DFT results

HfVSe3Te (Pm), on the lattice of HfTaSe3Te; HSE06; magnetic moment per atom 0.2 Bohr magnetons per atom
Bi<sub>2</sub>MnO<sub>6</sub> (P-31m); PBEsol+U; magnetic moment per atom 0.4 Bohr magnetons per atom
C<sub>10</sub>H<sub>8</sub>Br<sub>2</sub>F<sub>2</sub>Sb<sub>2</sub>Ni (P-1), cell parameters taken from C<sub>10</sub>H<sub>8</sub>Br<sub>2</sub>F<sub>2</sub>Sb<sub>2</sub>Pt; rVV10; magnetic moment per atom 0.0 Bohr magnetons per atom
AlC<sub>2</sub>Cr<sub>2</sub>Ti (P6<sub>3</sub>/mmc); PBEsol; magnetic moment per atom 0.2 Bohr magnetons per atom
C12H12Br2Cl2CuN2 (P-1); rVV10; magnetic moment per atom 0.0 Bohr magnetons per atom
Ir<sub>2</sub>MnTa (Pmmm), at p = 8 GPa; LDA (remark: not the ground state); magnetic moment per atom 0.0 Bohr magnetons per atom
ClLaNb<sub>2</sub>NiO<sub>7</sub> (P4/mmm); r2SCAN-L; magnetic moment per atom 0.2 Bohr magnetons per atom
Mn<sub>3</sub>MoTe<sub>4</sub> (P-43m); r2SCAN (remark: doubtful); magnetic moment per atom 1.4 Bohr magnetons per atom
Ni2AgCu5 (C2/m), +3% uniaxial strain along [001]; HSE06; magnetic moment per atom 0.2 Bohr magnetons per atom
FeGaO4 (I41md), +1.6% biaxial strain in the (001) plane, other dimensions held; r2SCAN; magnetic moment per atom 0.0 Bohr magnetons per atom
GeMnNi (P6<sub>3</sub>/mmc), 90° spin-spiral state; r2SCAN; magnetic moment per atom 0.0 Bohr magnetons per atom
Heusler InMnPd<sub>2</sub>; HISS; magnetic moment per atom 1.2 Bohr magnetons per atom
F<sub>6</sub>MgMnRb<sub>2</sub> (P4/mmm), (001)-plane biaxial strain: +1.5%, cell clamped out of plane; DSH (remark: not the ground state); magnetic moment per atom 0.5 Bohr magnetons per atom
Ir<sub>3</sub>MnO<sub>8</sub> (R-3m); rev-vdW-DF2+SOC; magnetic moment per atom 0.2 Bohr magnetons per atom
V3Co2 (P4/mmm), on the lattice of V3Ru2; r2SCAN; magnetic moment per atom 0.7 Bohr magnetons per atom
Ca<sub>2</sub>MnS<sub>3</sub> (C2/m); r2SCAN; magnetic moment per atom 0.0 Bohr magnetons per atom
RuTi<sub>3</sub> (Fm-3m), at p = 7.5 GPa; r2SCAN; magnetic moment per atom 0.7 Bohr magnetons per atom
MnC18N5H16O4 (P-1); LDA+U; magnetic moment per atom 0.1 Bohr magnetons per atom
AgP<sub>2</sub>U (I4/mmm); PBEsol+SOC (remark: doubtful); magnetic moment per atom 0.2 Bohr magnetons per atom
ScHfIrCo (F-43m), -1% biaxial strain in the (110) plane; LDA; magnetic moment per atom 0.1 Bohr magnetons per atom
Cs<sub>2</sub>F<sub>5</sub>Mn (P4/mmm), +1.5% biaxial strain parallel to (001); BEEF-vdW (remark: not the ground state); magnetic moment per atom 0.5 Bohr magnetons per atom
FePd<sub>3</sub>Pt<sub>3</sub> (Cm); r2SCAN; magnetic moment per atom 0.7 Bohr magnetons per atom
MnCoP (P-62m), on the lattice of MnRhP; HSE12s; magnetic moment per atom 2.2 Bohr magnetons per atom [observed: unstrained MnCoP (Pnma): saturation moment per atom 1 μB (approximate)]
CsPuCO5 (P63/mmc); LDA+U; magnetic moment per atom 0.4 Bohr magnetons per atom